formula & case & method & remark & result \\
\hline
β-gallium(III) oxide & Li_Ga-S_O, charge +2, on the Ga site with 6 O at 1.94 to 2.07 Å and the O site with 4 Ga at 1.87 to 2.07 Å, atom: Li with 4 O at 1.78 to 2.12 Å, 1 S at 2.30 Å and 2 Ga at 2.58 Å, part of the defect & HSE06 ΔSCF on r²SCAN geometries & such values missed their lab check, which had only other elements & core-level Li 1s binding-energy shift (relative to Li on Ga's site at charge -2) 1.46 eV \\
gallium nitride (GaN) & Ge_Ga-Li_Ga, charge -1, atom: Li with 4 N at 2.01 to 2.09 Å, part of the defect & r²SCAN ΔSCF & such values missed their lab check, which had only other elements & core-level Li 1s binding-energy shift (relative to Li on Ga's site at charge -2) 0.51 eV; initial-state part of the Li 1s shift (relative to Li on Ga's site at charge -2) 0.50 eV; final-state (screening) part of the Li 1s shift (relative to Li on Ga's site at charge -2) 0.01 eV \\
bromellite (beryllium oxide) & F_O-Li_Be, charge 0, atom: Li with 3 O at 1.79 to 1.80 Å and 1 F at 1.85 Å, part of the defect & HSE06 ΔSCF on r²SCAN geometries & such values missed their lab check, which had only other elements & core-level Li 1s binding-energy shift (relative to Li on Be's site at charge -1) 1.36 eV \\